{"compound": "diamond cubic Si", "space_group": "Fd-3m", "system": "Bi_Si-Nᵢ associate, charge +1, spin 1/2, about Cs symmetry, nucleus: Si with 3 Si at 2.34 Å and 1 Bi at 2.71 Å, 6.0 Å from the atom with the most spin", "method": "r2SCAN on HSE06 geometries", "remark": "sensitive to the k-mesh; the isotropic part lacks core polarization", "²⁹Si isotropic hyperfine coupling constant [MHz]": -78.5, "anisotropic ²⁹Si hyperfine constant b (A∥ = a + 2b) [MHz]": -21.1}
{"compound": "4H-SiC", "system": "Ga_Si-Cᵢ associate, 4H polytype, charge 0, spin 1/2, on the quasi-cubic site of Si, about Cs symmetry, nucleus: Si with 4 C at 1.86 to 1.90 Å, 3.27 Å from the atom with the most spin, mean of 2 alike", "method": "PBEsol on HSE06 geometries", "remark": "rough, as it's sensitive to the k-mesh; the isotropic part lacks core polarization", "²⁹Si isotropic hyperfine coupling constant [MHz]": -14.1, "anisotropic ²⁹Si hyperfine constant b (A∥ = a + 2b) [MHz]": -0.21}